| Crystal | Space group | Case | Theory | Remark | Result |
|---|---|---|---|---|---|
| amorphous Si3N4 with 4.3 NH2 and 4.3 NH per nm² | - | reaction [C6H5S]* + MoO2Cl2 → Cl* + [C6H5S]MoO2Cl at a full inhibitor layer of benzenethiol (bound by PhSH + NH2* → C6H5S* + NH3; 3.4 per nm²), 1.16 nm² cell, gas at 10 Pa | transition-state theory on r²SCAN+rVV10 | not checked against measurements; its edge-sharing tetrahedra may be unusually reactive; one patch of a glass that a learned potential made; the slab has a lower form; with estimated vibrations | log10 of the site-normalised net rate (s⁻¹) at 250 °C, parallel reactions not considered -11.5; log10 of the site-normalised net rate (s⁻¹) at 400 °C, parallel reactions not considered -9.2; log10 of the site-normalised net rate (s⁻¹) at 550 °C, parallel reactions not considered -7.7 |
| hydroxylated m-HfO2(-111) surface (OH coverage: 2.3 nm⁻² terminal, 2.3 nm⁻² bridging) | - | band of the bend of OH bonded to two Hf (the 2nd highest in wavenumber of 4 such; one mode per cell) at the reacting site before the step (O)2HfCl2* + H2O → (O)2HfCl(OH)* + HCl (earlier: HfCl4 binds at O-H and loses Cl as HCl, then the grafted group loses Cl as HCl to another O-H), in-plane cell area of 1.3 nm² | r²SCAN+rVV10 | such values missed their lab check in r2SCAN+rVV10 | ω_harm 977 cm^-1; ω_harm (D in place of H) 711 cm^-1 |
| gas-phase reaction Al(CH3)ClI → Al(CH3)Cl + I | - | - | r²SCAN+rVV10//PBE0-D3(BJ) | not checked against measurements | ΔrH(298 K) 336.9 kJ/mol |
| missing oxygen atom in amorphous Ga-Zn oxide with an Ga-to-Zn atomic ratio of 1:1 | - | simulation cell of 162 atoms, sample ID 3, Fermi level at the conduction band bottom, energies vs. ½O2 | HISS | a learned potential made the glass; not checked against measurements | lowest defect formation energy over all sites, charge state +2 4.13 eV; lowest defect formation energy over all sites, charge state 0 3.04 eV |
| (11-20)-plane 180° domain wall of wz-Al0.833Sc0.083B0.083N | - | armchair IDB, one random alloy configuration, 240 sites | r²SCAN+rVV10 | - | Al mean bond length (domain interior) 1.890 Å; Sc mean bond length (domain interior) 2.068 Å; B mean bond length (domain interior) 1.659 Å; average bond length of Al at the domain wall 1.887 Å; average bond length of Sc at the domain wall 2.084 Å; average bond length of B at the domain wall 1.621 Å |
| amorphous In-Zn oxide (In:Zn = 1:3) | - | O atom (bonded to 1 In and 3 Zn; 3.14 Å from the defect) at interstitial H (charge +1; as a hydroxyl; nearest metals Zn at 2.1 Å, Zn at 2.4 Å, In at 2.6 Å, In at 2.7 Å and Zn at 2.7 Å) | r²SCAN | such values missed their lab check; a learned potential made the glass; includes a lasting rearrangement of the glass | C_Q(¹⁷O) -1.01 MHz; EFG tensor asymmetry 0.81 |
| hydroxylated monoclinic ZrO2(001), with 7.5 bridging OH per nm² | - | reaction O-H* + AlMe2Cl → O-AlMeCl* + CH4 (first ligand exchange), 1.07 nm² cell | rev-vdW-DF2//r²SCAN+rVV10 | r2SCAN+rVV10 missed its lab check on barriers | activation barrier relative to the adsorbed state 0.62 eV; apparent barrier referenced to separated reactants -1.26 eV; barrier for the back reaction of the adsorbed products 1.00 eV |
| polar orthorhombic (Pca21) HfO2 with La on 6.25% of the cation sites and Nb on 6.25% of the cation sites | - | stress-free, one quasi-random Hf28La2Nb2O64 cell, uniform polarization reversal through the tetragonal structure | r²SCAN | not checked against measurements; the tetragonal structure is distorted | ΔEsw (switching barrier) 51.8 meV per formula unit; reaction energy of polarization switching, E_final − E_initial, without dopant rearrangement -5.5 meV per formula unit; switched charge density along c divided by two (Ps) 49.9 μC cm⁻² |
| borophosphosilicate glass with three B and two P to 14 Si (modelled as Si28B6P4O75) | - | reaction P-O + H2O → P-OH + H-O of one molecule with one P-O bond, at one 1.56 Å bond picked as typical, with the attacked P bonded to 4 O, and the leaving O to 1 P and 1 Si at an angle of 151° to the bond | transition-state theory on r²SCAN+rVV10 | not checked against measurements; the glass is a bond-switching model; other bonds change too; may be several orders of magnitude too high; the highest of 2 saddles; the H passes by way of another atom; a higher saddle may lie on the way; no tunnelling or back reaction | log10 of the number of reactions per bond per second at 25 °C when equilibrated with the gas at 1 bar -21.6 |
| amorphous InGaZnO4 (a-InGaZnO4) | - | O atom (neighbours Ga at 1.82 Å (which has 4 O), Zn at 1.92 Å (3 O), Zn at 2.11 Å (6 O), Zn at 2.14 Å (5 O); 5.15 Å from the defect) at an O vacancy holding one H (charge 0; as H on metal; the missing O was bonded to 3 In and 1 Ga; nearest metals Ga at 1.7 Å, In at 2.0 Å, In at 2.3 Å, In at 2.5 Å and Ga at 3.4 Å) | HSE06 on r²SCAN geometries | not checked against measurements; a learned potential made the glass; this form is never the stable one in HSE06 | ¹⁷O a_iso -46.8 MHz; principal value of A(¹⁷O) with the smallest magnitude -36.1 MHz; ¹⁷O hyperfine tensor eigenvalue of second-largest magnitude -36.4 MHz; largest-magnitude principal value of the ¹⁷O hyperfine tensor -67.8 MHz |
| bare C54-TiSi2(001) | - | surface Ti atom (bonded to H and 8 Si; level with the adsorbate-free surface's top heavy atom) beside reacted HBr (split into Br (on Ti) and H (on Si and Ti)), coverage 0.64 per nm² | r²SCAN ΔSCF on r²SCAN+rVV10 geometries | its lab check passed, but had no case like this; the thin slab distorts; the surface is metastable, as it has a lower form; its calibration, in a metal, may not carry over; other products may be lower | Ti 2p3/2 binding energy (referenced to the Fermi level, calibrated to one measured line) 453.86 eV |
| one Co atom on free-standing graphene with a hexavacancy (one ring removed) | - | - | HSE06+rVV10 on r²SCAN+rVV10 geometries | the same calculation in r2SCAN+rVV10 missed its lab check | E_sheet + E_free atom − E_sheet+atom at the most stable site 5.54 eV; energy of the lowest-energy site referenced to the adatom on the pristine sheet -5.27 eV |
| gaseous CdI⁺ | - | singlet, cation of: cadmium monoiodide | ωB97X-D3(BJ) | - | ZPE 0.015 eV; harmonic vibrational wavenumber 239 cm^-1 |
| Hf(NEt2)4 adsorbed on bare Ru(0001) | - | coverage 0.63 × 10¹⁴ cm⁻², molecular state | r²SCAN+rVV10 | - | surface preparation energy (distortion to the adsorption geometry) 0.66 eV; adsorbate strain energy (distortion/interaction analysis) 2.55 eV; adsorbate-surface interaction energy relative to the deformed fragments -6.52 eV; Ec^nl contribution to E_ads -2.05 eV |
| F/Mo(100) with 1.3 F atoms nm⁻² adsorbed on the originally clean surface | - | surface area of 0.79 nm² per cell | r²SCAN+rVV10 | a rebuilt layer, which a real surface needn't reach; r2SCAN+rVV10's magnetism here may be an artefact | mean Bader charge before modification of surface Mo bonded to 1 F of the added atoms -0.10 e; post-modification mean Bader charge of surface Mo bound to 1 added F 0.27 e; mean Mo–Mo back-bond length before modification, for back bonds that stay intact, surface Mo bonded to 1 of the added F 2.692 Å; mean Mo–Mo back-bond length after modification, intact back bonds of surface Mo bonded to 1 added F 2.736 Å |
| hexagonal La2O3 | P-3m1 | pair made of N replacing O and a vacant O site, charge -1, on the O site with 6 La at 2.73 Å and the O site with 4 La at 2.37 to 2.45 Å, atom: O with 6 La at 2.65 to 2.83 Å and 1 N at 3.25 Å, 3.3 Å from the defect | r²SCAN ΔSCF | such values missed their lab check | oxygen 1s core-electron binding energy minus its value at the same site in the defect-free lattice -0.15 eV; ΔEB(O 1s) relative to the perfect-crystal O site average -0.41 eV; initial-state contribution to the O 1s core-level shift relative to the same site in the perfect crystal -0.13 eV; core-hole screening component of the oxygen 1s XPS chemical shift vs. the same crystallographic site in the defect-free crystal -0.02 eV |
| pair of neutral Si and Tc atoms in vacuum | - | lowest-energy state found, zero impact parameter, as a function of c.m. collision energy | scalar-relativistic LDA | not checked against measurements | minimum internuclear distance at a collision energy of 1 eV 1.597 Å; minimum internuclear distance at a collision energy of 3 eV 1.546 Å; minimum internuclear distance at a collision energy of 10 eV 1.422 Å; minimum internuclear distance at a collision energy of 30 eV 1.236 Å; minimum internuclear distance at a collision energy of 100 eV 0.993 Å; minimum internuclear distance at a collision energy of 300 eV 0.758 Å |
| rhombohedral Sb2Te3 | - | Mo replacing Sb | DD-RSH-CAM | this method missed its lab check | only thermodynamically stable charge state 0.00 e |
| Ni-substituted m-phase Hf0.5Zr0.5O2 (P21/c) with a Ni cation fraction of 6.25% and a compensating O-vacancy fraction of 3.12% | - | fully relaxed, single Hf15Zr15Ni2O62 SQS | r²SCAN+rVV10 | not checked against measurements | smallest pseudocubic lattice constant 5.117 Å; middle pseudocubic lattice parameter 5.180 Å; max(apc, bpc, cpc) 5.281 Å |
| HfO2 with the monoclinic P21/c structure and dual cation substitution by Gd (12.5%) and Nb (12.5%) | - | fully relaxed, single Hf24Gd4Nb4O64 SQS | r²SCAN+rVV10 | - | β 99.0 °; V/N_cation 34.77 Å^3 |
| a parallel bilayer of H-WTe2 on H-MoTe2 in AbA BcB stacking | - | sites lettered from the bottom, anions in capitals, strained to a common lattice | LDA | not checked against measurements | computed electronic band gap 0.95 eV |
| amorphous In-Ga-O with In:Ga = 3:1 | - | O atom (of a hydroxyl; neighbours In at 2.15 Å (which has 6 O), In at 2.27 Å (5 O); H at 0.967 Å; 0.97 Å from the defect) at interstitial H (charge -1; as a hydroxyl; nearest metals In at 2.5 Å, In at 2.7 Å, In at 2.7 Å, In at 2.7 Å and In at 2.8 Å) | r²SCAN | such values missed their lab check; a learned potential made the glass; it may ionize in a larger cell; metals trap two of the electrons, and in HSE06 such forms are almost never as stable as charge +1; the sign means little, as η is near 1 | C_Q(¹⁷O) -5.79 MHz; EFG tensor asymmetry 0.93 |
| adsorbate-free Cu (111) facet | - | C atom (bonded to 3 H and O; one of 4 alike) of intact adsorbed Hf(OMe)4, 1.14 nm⁻² coverage | r²SCAN on r²SCAN+rVV10 geometries | - | ground-state Bader charge of C 0.50 e; net Bader charge of the core-ionized carbon atom, core-hole charge included -0.54 e; core-hole-induced increase in the adsorbate's Bader electron count (overestimates CT) 0.44; range (max − min) of C 1s shifts over like atoms in the initial-state approximation 0.09 eV |
| Al dangling bond (backed by three N) near the interface of Si3N4 on the polar faces of Al0.25Ga0.75N | - | 0.7 Å into the Al0.25Ga0.75N from interface 1, the metal face, (0001), of Al0.25Ga0.75N against Si3N4, total charge 0, reaction: among the atoms of Al-H + HF, a step that breaks Al-H and N-H and forms H-H | r²SCAN | one path at one site in one model; not checked against measurements | energy difference between final and initial states, E_f − Ei -0.18 eV |
| rhombohedral SrAg4Sb2 | R-3m | r2SCAN-relaxed structure | r²SCAN + Boltzmann transport with a constant relaxation time | this method missed its lab check on Hall coefficients for a constant mean free path; the mean Hall coefficient's sign depends on the scattering that is assumed | ordinary low-field Hall coefficient RH for B ∥ a at 295 K (negative for electrons) -23.6 ×10⁻¹⁰ m³/C; weak-field ordinary Hall constant at 295 K for a c-axis field (positive if hole-like) 68.4 ×10⁻¹⁰ m³/C; orientationally averaged weak-field ordinary Hall coefficient at 295 K 7.05 ×10⁻¹⁰ m³/C |
| aqueous-phase Ge–Si bond scission in the SiGe cluster model GeH2(SiH3)-SiH3 by HF in the presence of acetic acid | - | direct mechanism with no adduct intermediate, 3 additional explicit waters, preformed etchant complex at 1 mol/L | ωB97M-V/SMD//B3LYP-D4 | this method missed its lab check; ωB97M-V's barriers for Ge and SiGe are far above those from measured etch rates | in vacuo electronic energy contribution to the free energy of activation at 25 °C 158.5 kJ/mol; continuum solvation component of the Gibbs free energy barrier at 25 °C -33.7 kJ/mol; zero-point vibrational energy (ZPVE) contribution to the Gibbs energy of activation at 25 °C -8.0 kJ/mol; thermal correction to ΔH‡ at 25 °C (ZPE not included) 3.9 kJ/mol; −TΔS contribution to ΔG‡ at 25 °C 46.5 kJ/mol |
| octafluorocyclobutane adsorbed on bare Ge(100), with buckled dimers (p(2×2)) | - | coverage 0.78 per nm², intact | HSE06-D3//r²SCAN+rVV10 | the same calculation in r2SCAN+rVV10 missed its lab check | adsorption energy (negative if bound) -0.35 eV |
| gas-phase dissociative ionization e⁻ + Ru(allyl)Br(CO)3 → RuBr(CO)3⁺ + allyl + 2 e⁻ | - | - | r²SCAN-D4//ωB97X-D3(BJ) | not checked against measurements | thermodynamic threshold (T = 0 K) 10.32 eV |
| S-phase Al2CuMg | - | r2SCAN-relaxed structure, a < c < b | PBEsol + Boltzmann transport with a constant mean free path | the same calculation in r2SCAN missed its lab check | ordinary low-field Hall coefficient RH for B ∥ a at 295 K (negative for electrons) 2.81 ×10⁻¹⁰ m³/C; ordinary low-field Hall coefficient RH for B ∥ b at 295 K (negative for electrons) 3.40 ×10⁻¹⁰ m³/C; weak-field ordinary Hall constant at 295 K for a c-axis field (positive if hole-like) 2.69 ×10⁻¹⁰ m³/C; orientationally averaged weak-field ordinary Hall coefficient at 295 K 2.97 ×10⁻¹⁰ m³/C |
| the gas-phase protolysis B(CH3)3 + HCl → BCl(CH3)2 + CH4 | - | - | ωB97X-D3(BJ) | - | reaction entropy ΔSr (298 K, 1 bar) 1.5 J/(mol K); change in zero-point energy on reaction 8.4 kJ/mol |
| amorphous In-Zn oxide (In:Zn = 1:5) | - | O atom (bonded to 1 In and 3 Zn; 3.19 Å from the defect) at an O vacancy (charge +2; the missing O was bonded to 3 In; nearest metals In at 2.1 Å, In at 2.3 Å, In at 2.9 Å, Zn at 2.9 Å and Zn at 3.1 Å) | HSE06 on r²SCAN geometries | such values missed their lab check; a learned potential made the glass; includes a lasting rearrangement of the glass | C_Q(¹⁷O) -1.00 MHz |
| amorphous SiO2 with 4.1 OH per nm² | - | full inhibitor layer of isopropanol (bound by iPrOH → C3H7O* + H*, opening a bond of the surface), 1.45 nm² cell, 1.4 molecules per nm² | r²SCAN+rVV10 | one more molecule would fit; one patch of a glass that a learned potential made; sensitive to the site; the slab has a lower form; this layer may not form | HOMO level of the slab relative to vacuum -7.33 eV; conduction-band edge of the slab with respect to the vacuum level -1.68 eV |